Computed values

Task: estimate the r²SCAN+rVV10 result for a shorted capacitor of tetragonal (P4mm) PbZr0.5Ti0.5O3 (001) between Ni-ended NiAl(001) electrodes (17 cation planes thick, ending in (Zr,Ti)O2, ordered alloy, CsCl-type NiAl strained to fit the film, abrupt single-domain model, at the interface that the polarization points away from) (remark: not checked against measurements).
Answer: areal density of contacts from the film's Ti to the electrode's Ni 12.6 per nm², shortest length of contacts from the film's Ti to the electrode's Ni 2.98 Å, mean length of contacts from the film's Ti to the electrode's Ni 2.98 Å, areal density of contacts from the film's Zr to the electrode's Al 3.1 per nm², shortest length of contacts from the film's Zr to the electrode's Al 3.43 Å and mean length of contacts from the film's Zr to the electrode's Al 3.43 Å